Simulation summary

PBE+D3(BJ) gives ordered ZrBr₁.₅Cl₁.₅ in P6̄2m a formation enthalpy of -1.76 eV/atom.
GGA-PBEsol predicts that ZnPtY in I4mm has an average volume per atom of 18.5 Å³/atom.
DFT-LDA predicts that a sheet of tungsten disulfide (WS₂) (bilayer, 180° twist, S on top of W) has a computed band gap of 1.35 eV.
r²SCAN gives a sheet of HfSTe (bilayer, parallel stacking, S over Hf) an ionization potential (IP) of 5.47 eV.
rVV10 predicts that ordered Ta₀.₅Nb₀.₅MoS₄ in Pm (superlattice with 1/1 periodicity) has a bulk modulus B0 of 55 GPa.
PBE0@PBE predicts that ordered In₀.₅Al₀.₅N in I4̄2d has a computed band gap of 2.98 eV. Experiment gives In0.5Al0.5N (alloy, wurtzite, P63mc) an optical gap of 2.56 eV (film, sputtered on sapphire, degenerate n-type 10^20-10^21 cm-3, Burstein-Moss shifted).
GGA-PBEsol gives AuAgNaAs in Amm2 (superlattice with 1/1 periodicity) a density of states N(E) averaged over approximately EF ± 0.4 eV of 0.145 states/eV per atom.
GGA-PBE predicts that CoMnLa₂Ge₂ in P4̄m2 (remark: doubtful) has a largest on-site spin moment of 2.051 μB.
GW (G₀W₀@PBE) predicts that SnGeSi2O8 in Pm (1 + 1 superlattice) has a computed band gap of 4.53 eV.
HSE gives a sheet of GaSe (two layers, turned 180°, Se over Se) a computed band gap of 2.57 eV.
SevenNet-0 (machine-learned potential) gives ordered ZrSnS₂Se₀.₅Te₁.₅ in Cm (superlattice with 1/1 periodicity) an average volume per atom of 28.3 Å³/atom.
r²SCAN gives ordered ThNBr₀.₅Cl₀.₅ in P2₁/m (superlattice with 2/2 periodicity) a Hill-averaged shear modulus GH of 40.00 GPa, a Hill-averaged Young's modulus of 99.86 GPa, a polycrystalline Poisson's ratio ν (Hill average) of 0.248, a longitudinal acoustic velocity (polycrystalline average) of 3.823 km s⁻¹, a shear sound speed (polycrystalline) of 2.212 km s⁻¹ and a Debye temperature derived from elastic moduli of 266.8 K.